First-principles data

formula	symmetry	case	functional	remark	result
α-cristobalite SiO$_2$(101) with 4.9 Q³ silanols/nm²	-	O atom (in C2H7O3Si; bonded to C and Si; one of 2 alike) of the adsorbed product of the step O-Si(nPr)(OMe)2* + H2O → O-Si(OH)(OMe)2* + C3H8 (earlier: Si(nPr)(OMe)3 binds at O-H and loses OMe as MeOH), adsorption density 0.61 nm⁻²	r²SCAN ΔSCF on r²SCAN+rVV10 geometries	not checked against measurements; the product may have lower forms	core-level O 1s binding-energy shift (relative to O bonded to C and Si in gaseous Si(nPr)(OMe)3) 0.38 eV; initial-state part of the O 1s shift (relative to O bonded to C and Si in gaseous Si(nPr)(OMe)3) 0.77 eV; final-state (screening) part of the O 1s shift (relative to O bonded to C and Si in gaseous Si(nPr)(OMe)3) -0.39 eV
bare W(110)	-	MoCl5 adsorbed on a full inhibitor layer of butyl(dimethylamino)dimethylsilane (bound by SiMe2(nBu)(NMe2) → SiC8H20N* + ½ H2; 2.0 per nm²), less one molecule per cell,, 1.48 nm² cell, gas at 10 Pa	transition-state theory on optB88-vdW//r²SCAN+rVV10	not checked against measurements; its electronic state is in doubt; with estimated vibrations	log10 of the equilibrium fractional coverage by the intact molecule, ignoring reactions (400 °C) 0.0
He–Mn pair (neutral atoms, isolated)	-	most stable electronic state found, plus sign indicates excess positive charge on the Mn side	scalar-relativistic r²SCAN	-	dipole moment (0.6 Å apart) 1.98 D; dipole moment (0.7 Å apart) 1.81 D; dipole moment (0.8 Å apart) 1.87 D; dipole moment (0.9 Å apart) 1.37 D; dipole moment (1 Å apart) 0.76 D; dipole moment (1.1 Å apart) 0.04 D
gaseous CuCp(thf)	-	name: (cyclopentadienyl)(tetrahydrofuran)copper	ωB97M-V//ωB97X-D3(BJ)	-	change in the cation's energy on relaxing from the neutral's geometry -0.44 eV
the gas-phase insertion WH2Cp2 + SiCl2 → WH(SiHCl2)Cp2	-	-	PBE0-D3(BJ)//ωB97X-D3(BJ)	the same calculation in ωB97M-V missed its lab check on transition metals' reaction enthalpies	reaction enthalpy at 298 K -223.4 kJ/mol
gaseous Ru(NH2)⁺	-	quintet, cation of: amidoruthenium	B2GP-PLYP-D3(BJ)//ωB97X-D3(BJ)	the singlet is spin-contaminated, so the true gap may differ much	electronic energy of the singlet relative to the quintet 0.56 eV
loss of one H atom from adsorbed CCHCHCHC(C)CHC to the Ru(10-11) surface, leaving CCHC(C)CHCCHC* and H*	-	-	optB88-vdW//rev-vdW-DF2	not checked against measurements	reaction energy (each species adsorbed separately) -0.35 eV
the reaction Ta(CH3CH(CH2)CH3)Cl4* → Ta(CH3C(CH2)CH3)Cl4* + H* on Al-terminated Al3Ta(110)	-	-	RPBE//rev-vdW-DF2	this method puts whole depositions too far uphill	reaction energy (each species adsorbed separately) 0.61 eV
CH$_3$F on the Si(100)-(2×1):Cl surface, one Cl on every dimer atom	-	adsorbed as the whole molecule, 0.85 per square nanometre	HSE06-D3//r²SCAN+rVV10	not checked against measurements	adsorption energy (negative if bound) -0.15 eV
gaseous bis(1-dimethylamino-2-propoxo)nickel (Ni(dmap)2)	-	C atom (bonded to 3 H and N; one of 4 alike), isolated molecule	PBEsol ΔSCF on r²SCAN+rVV10 geometries	its lab check passed, but lacked some of these elements	core-level C 1s binding energy (from the vacuum level, calibrated to one measured line) 291.01 eV; core-level C 1s binding-energy shift (relative to C bonded to 4 H in gaseous CH4) 0.17 eV
clean tetragonal SrTiO$_3$(001) with SrO as the outermost layer	-	etch step SF4(g) → F (on 2 Sr) + F (on 3 Sr and 1 Ti) + SF2 (on 2 O and 2 Sr) (SF4 breaking its S-F bond), 1.21 nm² surface cell	r²SCAN+rVV10	not checked against measurements	reaction energy (from the separated reactants to the product) -4.87 eV
w-aluminum nitride	-	C-Ge pair (C$_{\mathrm{N}}$–Ge$_{\mathrm{Al}}$), charge 0, atom: C with 1 Ge at 1.85 Å and 3 Al at 1.92 to 1.94 Å, part of the defect	r²SCAN ΔSCF	such values missed their lab check	core-level C 1s binding-energy shift (relative to C on N's site at charge -1) 1.49 eV; initial-state part of the C 1s shift (relative to C on N's site at charge -1) 1.51 eV; final-state (screening) part of the C 1s shift (relative to C on N's site at charge -1) -0.02 eV
4H-SiC	P63mc	B on C's site next to interstitial H, 4H polytype, charge -1, spin 1/2, on the quasi-cubic site of C, about Cs symmetry, nucleus: B with 1 H at 1.31 Å and 4 Si at 1.93 to 1.99 Å, part of the defect, 1.31 Å from the atom with the most spin	PBEsol on HSE06 geometries	this charge is never the stable one; rough, as it's sensitive to the k-mesh	isotropic ¹¹B hyperfine coupling a 24.7 MHz; axial ¹¹B hyperfine coupling b (A∥ = a + 2b) 2.38 MHz
amorphous multicomponent oxide with In, Ga and Zn cations in a mole ratio of 1:2:1	-	In atom (neighbours O at 2.05, 2.14, 2.16, 2.16 and 2.26 Å; nearest metal Ga at 2.97 Å; 2.91 Å from the defect) at interstitial H (charge 0; as H on metal; nearest metals Ga at 1.7 Å, Ga at 2.7 Å, In at 2.9 Å, Ga at 3.0 Å and Ga at 3.1 Å)	r²SCAN	a learned potential made the glass; this form is never the stable one in HSE06	net s spin on the atom (in its PAW sphere) -0.001 electrons; net p spin on the atom (in its PAW sphere) -0.001 electrons; net d spin on the atom (in its PAW sphere) 0.000 electrons
ordered Hf$_{0.5}$Zr$_{0.5}$O$_2$	P-1	substitutional B impurity at the Zr site (B$_{\mathrm{Zr}}$), chemically ordered alloy	HSE06	not checked against measurements	highest stable charge 3 e; lowest stable charge -1 e
Mo$_2$N (dimolybdenum nitride)	I4$_1$/amd	Ni dissolved, chemical potentials bounded by the elemental phases or spontaneous vacancy formation, competing compounds not considered	PBEsol on r²SCAN geometries	not checked against measurements; the host's order may not be its lowest; the perfect host can distort, which makes this less sure; a lower, rearranged form of the interstitial may be missing; this route is in doubt	equilibrium activation energy of diffusion as an interstitial, from its most stable site (Mo-rich) 4.37 eV; equilibrium activation energy of diffusion as an interstitial, from its most stable site (N-rich) 4.67 eV
amorphous InGaZnO4 (cooled at 270 K/ps)	-	In atom (with a share of the trapped electrons; neighbours O at 2.10, 2.14, 2.27, 2.28 and 2.35 Å; nearest metal Ga at 3.02 Å; 2.06 Å from the defect) at an O vacancy (charge 0; the missing O was bonded to 2 In and 1 Ga; nearest metals In at 1.7 Å, In at 2.1 Å, Ga at 2.4 Å, Ga at 3.1 Å and Ga at 3.4 Å)	HSE06 ΔSCF on r²SCAN geometries	not checked against measurements; a learned potential made the glass; the structure isn't a minimum in HSE06	core-level In 3d binding-energy shift (relative to its element's mean in the defect-free film) -0.28 eV
Ge-Si bond breaking by NH$_2$O⁻(aq) in SiGe modeled as a Ge(SiH$_3$)(OH)$_2$-SiH$_3$ cluster	-	extra explicit waters: 3, etchant: 1 M, mechanism: associative	B3LYP-D4/C-PCM	this method missed its lab check; ωB97M-V's barriers for Ge and SiGe are far above those from measured etch rates	Gibbs energy rise at 25 °C (between the two points that set ωB97M-V's barrier) 105.0 kJ/mol
OH-covered Cu$_2$O(100) (5.6 bridging OH per nm²), a model for native Cu oxide	-	reaction [C4H12NSi]* + Ru(tmm)(CO)3 → [C4H12NSi]Ru(tmm)(CO)2* + CO (Ru(tmm)(CO)3 = tricarbonyl(trimethylenemethane)ruthenium) at a full inhibitor layer of bis(dimethylamino)dimethylsilane (bound by SiMe2(NMe2)2 + H* → SiC4H12N* + C2H7N; 1.4 per nm²), 1.43 nm² supercell	HSE06-D3(BJ)//r²SCAN+rVV10	not checked against measurements; an unconfirmed saddle	transition-state energy (relative to the separated reactants) 1.56 eV; activation barrier (from the adsorbed state) 2.26 eV
the gas-phase dissociation MoF3(NH2) → MoF2(NH2) + F	-	-	r²SCAN-D4//ωB97X-D3(BJ)	not checked against measurements	bond dissociation energy at 0 K 4.75 eV
thermal ALD of WSi$_2$ on the Si-terminated (112) face of WSi$_2$ in its tetragonal structure (WCl$_5$ pulse then Si$_3$H$_8$ pulse)	-	doses: 10 Pa for 2 s then 100 Pa for 10 s, with 5 s purges	a mean-field microkinetic model on r²SCAN+rVV10//rev-vdW-DF2 (worse than guessing on published processes)	this model missed its lab check; some by-products' volatility is assumed; saturation is unsure, as dense layers rebuild the surface; no growth of WSi2, with solid WCl2 favoured; that may be false, as this functional puts deposition too far uphill	net Si growth per cycle (200 °C) 0.00 atoms/nm²; net W growth per cycle (200 °C) 0.00 atoms/nm²
gas-phase reaction ZnH(OMe) → ZnH2 + HCHO	-	-	PBE0-D3(BJ)	-	magnitude of the transition state's imaginary frequency 450 cm-1; C-H distance in the transition state (breaking bond) 1.776 Å; Zn-O distance in the transition state (breaking bond) 2.107 Å; Zn-H distance in the transition state (forming bond) 1.619 Å
amorphous Ga$_2$O$_3$ (a-Ga$_2$O$_3$)	-	O atom (neighbours Ga at 1.88 Å (which has 5 O), Ga at 1.94 Å (5 O), Ga at 1.96 Å (5 O); 2.52 Å from the defect) at interstitial H (charge -1; as H on metal; nearest metals Ga at 1.6 Å, Ga at 2.1 Å, Ga at 2.8 Å, Ga at 2.8 Å and Ga at 3.5 Å)	r²SCAN ΔSCF	not checked against measurements; a learned potential made the glass; usually not the lowest form at this charge; without the cell's charged background, about 0.2 eV higher per unit of positive charge	core-level O 1s binding-energy shift (relative to its element's mean in the defect-free film) -0.72 eV
reaction between adsorbed Rh(CH$_2$CHCH$_2$)$_2$ and one hydrogen adatom giving surface-bound Rh(CH$_2$CHCH$_2$) and CH$_3$CHCH$_2$ on the Si-terminated (011) face of MnP-structured RhSi (axes chosen so that b < a < c)	-	-	harmonic transition-state theory on RPBE//rev-vdW-DF2	the saddle is only one stage's, and another may be higher; DFT didn't follow the whole path	log10 of the forward rate constant in s⁻¹ (200 °C, per site at unit coverages) 7.0; log10 of the forward rate constant in s⁻¹ (300 °C, per site at unit coverages) 8.3; log10 of the forward rate constant in s⁻¹ (400 °C, per site at unit coverages) 9.2; log10 of the backward rate constant in s⁻¹ (300 °C, per site at unit coverages) 0.7
gas-phase reaction MnI2 → MnI + I	-	-	r²SCAN-D4//PBE0-D3(BJ)	-	bond dissociation enthalpy at 298 K 309.1 kJ/mol
zinc-blende Si$_{0.5}$Ge$_{0.5}$	-	substitutional Re impurity at the Si site (Re$_{\mathrm{Si}}$), ordered compound, not a random alloy, M$_{tot}$(q = 0) = 1 μB, M$_{tot}$(q = -1) = 0 μB	r²SCAN + one-dimensional multiphonon theory with HSE06 coupling	from an extrapolated curve; other routes probably dominate; such values missed their lab check badly, and real capture can be far faster	direct multiphonon capture cross-section at 300 K (hole capture at charge -1) 9.1e-21 cm²
amorphous SiO$_2$ network averaging 1/6 OH group per Si atom (model stoichiometry Si$_{36}$O$_{75}$H$_6$)	-	one He atom, at the migration bottleneck of one glass model, centred 2.49 Å from the nearest atom before gas insertion, tightest contact 2.55 Å from guest He to host O	transition-state theory on r²SCAN+rVV10	not checked against measurements; the glass is a bond-switching model; uncertain by an order of magnitude or more; a real film may be far more permeable	log10 of the permeability in mol/(m s Pa) (that cell's, dilute gas, 25 °C) -14.1; log10 of the permeability in mol/(m s Pa) (that cell's, dilute gas, 200 °C) -13.7; log10 of the permeability in mol/(m s Pa) (that cell's, dilute gas, 400 °C) -13.4
(CH₃)₂NNH₂* dissociation into N(CH₃)₂* and NH₂* on the N/Ti-terminated TiN(100) surface	-	-	rev-vdW-DF2	this method missed its lab check	activation barrier from the adsorbed reactant 0.41 eV; energy of the transition state relative to the gas-phase reactant -0.74 eV
Ga-doped wurtzite Al$_{0.75}$Sc$_{0.25}$N with Ga on 16.7% of cation sites	-	(0001) film, equibiaxial strain -2%, one SQS realization (Al$_{28}$Sc$_{12}$Ga$_8$N$_{48}$), single polarization domain	PBEsol	not checked against measurements	elastic constant C11 326 GPa; elastic constant C12 160 GPa; elastic constant C13 130 GPa; elastic constant C33 290 GPa; elastic constant C44 80 GPa
1T-PtSe$_2$ monolayer, free-standing, with adjacent upper-face and lower-face Se vacancies at minimum separation and one Ti atom	-	-	RPBE on r²SCAN+rVV10 geometries	the same calculation in r2SCAN+rVV10 missed its lab check; may not be converged	energy relative to the free atom (at the transition state for passing through) -5.42 eV
gaseous SnH2Et2⁺	-	doublet, cation of: diethyldihydridotin	ωB97X-D3(BJ)	-	H-Sn-H angle 116 degrees
O adatom on Ag(111)	-	-	r²SCAN+rVV10	this method missed its lab check on barriers	hopping diffusion barrier in the easiest direction 0.330 eV